DFT results

1. RbSrSb (P4/nmm): PBEsol+D3(BJ) (remark: doubtful) harmonic mean of the directional hole effective masses 0.912 m_e
2. CsMgInAs2 (C2/m): AM05 harmonic mean of the directional hole effective masses 0.559 m_e
3. In3Al2P5 (Cm): r2SCAN+D4 harmonic mean of the directional hole effective masses 0.291 m_e
4. Ti3Pt2NiSi3 (Imm2): BEEF-vdW harmonic mean of the directional hole effective masses 1.222 m_e
5. Ag3AsS4 (silver thioarsenate) (I-42m): r²SCAN (remark: doubtful) harmonic mean of the directional hole effective masses 0.917 m_e
6. Mg2Hg2TeSe3 (Pm): PBEsol (remark: doubtful) harmonic mean of the directional hole effective masses 0.170 m_e
7. Ba4Si2SeS7 (P1): r²SCAN harmonic mean of the directional hole effective masses 0.806 m_e, energy relative to the composition-weighted average of Ba2SiSe4 and Ba2SiS4 in their P21/m forms 7.523 meV atom⁻¹
8. Mn2NiPtS4O16 (C2/m): HSEsol (remark: doubtful) harmonic mean of the directional hole effective masses 7.827 m_e
9. Y5ScN6 (C2/m): BEEF-vdW (remark: doubtful: the gap is so narrow that the bands may be inverted) harmonic mean of the directional hole effective masses 0.384 m_e
10. Sb2H8IBr (P4mm): r2SCAN+D3(BJ) harmonic mean of the directional hole effective masses 0.611 m_e, shear modulus (VRH average) 8.94 GPa, Hill-averaged Young's modulus 22.94 GPa, energy relative to the composition-weighted average of SbH4Br and SbH4I in their P4/nmm forms 5.408 meV atom⁻¹, Poisson's ratio (Voigt–Reuss–Hill average) 0.282
11. Sb2S3 (antimony trisulfide) (P2_1/m), 2D form, number of layers: 2: LDA harmonic mean of the directional hole effective masses 1.206 m_e
12. Mg2Ge2SbAs2P (C2): r²SCAN harmonic mean of the directional hole effective masses 0.198 m_e, shear modulus (VRH average) 27.89 GPa, Hill-averaged Young's modulus 72.15 GPa, energy relative to the composition-weighted average of MgGeSbAs and MgGeAsP in their I212121 forms 0.781 meV atom⁻¹, Poisson's ratio (Voigt–Reuss–Hill average) 0.293, polycrystalline longitudinal sound velocity 4.854 km s⁻¹
13. Al4GaP2As3 (Cm): r2SCAN+D3(BJ) harmonic mean of the directional hole effective masses 0.370 m_e
14. MgCdSe2 (I-42d): r2SCAN+D3(BJ)+SOC harmonic mean of the directional hole effective masses 0.407 m_e
15. FrCdP (P4/nmm): PBEsol (remark: doubtful: the gap is so narrow that the bands may be inverted) harmonic mean of the directional hole effective masses 0.496 m_e
16. CaMgGe4O10 (Pmc2_1): r²SCAN (remark: doubtful) harmonic mean of the directional hole effective masses 2.249 m_e
17. wurtzite indium arsenide (P6_3mc): TASK harmonic mean of the directional hole effective masses 0.112 m_e; vs experimental value: InAs (F-43m): hole mass 0.4 m_e (single value)
18. Zn5SSe4 (I-4): PBEsol harmonic mean of the directional hole effective masses 0.246 m_e, shear modulus (VRH average) 29.75 GPa, Hill-averaged Young's modulus 77.85 GPa, second-order elastic constant C11 100.3 GPa, second-order elastic constant C12 47.15 GPa, second-order elastic constant C13 55.48 GPa
19. RhAsTe (Pca21): PBEsol harmonic mean of the directional hole effective masses 0.276 m_e, shear modulus (VRH average) 80.12 GPa, Hill-averaged Young's modulus 200.7 GPa, Poisson's ratio (Voigt–Reuss–Hill average) 0.253, polycrystalline longitudinal sound velocity 5.277 km s⁻¹
20. NaLi3C2O6 (P-3m1): r²SCAN (remark: doubtful) harmonic mean of the directional hole effective masses 1.721 m_e
21. CdSiAsP (I2_12_12_1): HISS harmonic mean of the directional hole effective masses 0.268 m_e
22. WMoS4 (Pc): rev-vdW-DF2 harmonic mean of the directional hole effective masses 0.722 m_e
23. GaAlBAs3 (Cm): WC harmonic mean of the directional hole effective masses 0.170 m_e
24. LaY2Ga3N6 (C2): vdW-DF (remark: doubtful) harmonic mean of the directional hole effective masses 1.681 m_e
25. Rb3K3Cd6AsP5 (P31m): PBEsol (remark: doubtful: the gap is so narrow that the bands may be inverted) harmonic mean of the directional hole effective masses 0.058 m_e
26. Sc4In4Te3Se5 (Cm): r²SCAN harmonic mean of the directional hole effective masses 0.511 m_e
27. W3Se5S (Cm): LDA harmonic mean of the directional hole effective masses 0.831 m_e
28. PtAs2 (platinum diarsenide) (Pa-3): TASK harmonic mean of the directional hole effective masses 0.195 m_e
29. Ca4Bi2AsPO12 (Cm): r2SCAN+D4 (remark: doubtful) harmonic mean of the directional hole effective masses 7.034 m_e
30. Mg2PbSe2Te (Cmc2_1): GLLB-SC harmonic mean of the directional hole effective masses 1.357 m_e
31. CsTl2NbTe3Se (Cm): PBEsol harmonic mean of the directional hole effective masses 0.418 m_e, energy relative to the composition-weighted average of CsTl2NbTe4 and CsTl2NbSe4 in their I-42m forms -4.628 meV atom⁻¹
32. BeZnGe2As4 (I-4): GAM harmonic mean of the directional hole effective masses 0.102 m_e